First-principles data

[HSE] Li2ZnBr2I2 (P1), +2% uniaxial strain along [010], other dimensions held: effective mass of electrons = 0.39 m0
[PBEsol+D3] SiBr4 (C2/c), at 8 GPa: computed electronic band gap = 3.32 eV
[HSE] hexagonal MgCdZnTe3 (magnesium cadmium zinc telluride) (P6_3mc, no. 186): computed direct band gap = 1.886 eV, mh* (harmonic average over directions) = 0.340 m0
[HSE] Sc2TiAs3 (I4/mmm): computed electronic band gap = 0.00 eV
[rev-vdW-DF2] ZnSeO4 (I41/a), -0.75% uniaxial strain along [100]: cell volume per atom = 12.3 Å3/atom
[optB88-vdW] monoclinic Bi4Se7S (Cm, no. 8), ε_[010] = -2.4%, uniaxial: computed electronic band gap = 0.70 eV
[GGA-PBEsol] Ni2Au3CuSn6 (P-31m), +1% biaxial strain in the (0001) plane, other dimensions held: energy difference ΔE with respect to the unstrained lattice = 2.470 meV atom⁻¹, mean in-plane stress (negative in compression) = 2.148 GPa
[MS0] orthorhombic HgZnSe2 (mercury zinc selenide) (Ima2, no. 46) (remark: doubtful: it includes the strain energy of another functional's geometry): relative energy vs. R3m ordering = -6.321 meV atom⁻¹
[r²SCAN] tetragonal LuSF (P4/nmm, no. 129): K0 = 121 GPa
[PET-OMAD-S (machine-learned potential)] hexagonal tricalcium dinitride (Ca3N2) (P6_3/mmc, no. 194): G_Hill = 32.31 GPa, VRH Young's modulus = 84.08 GPa, elastic constant C11 = 113.8 GPa, elastic constant C12 = 68.71 GPa, elastic constant C13 = 41.59 GPa, elastic constant C33 = 107.8 GPa
[AK13] BaAl2O4 (P6322), +2.4% uniaxial strain along [0001] (remark: doubtful): mh* (harmonic average over directions) = 2.441 m0
[r²SCAN] KSeO4 (P-1), +1.5% uniaxial strain along [100]: energy difference ΔE with respect to the unstrained lattice = 0.066 meV atom⁻¹, tension-positive uniaxial stress = 0.223 GPa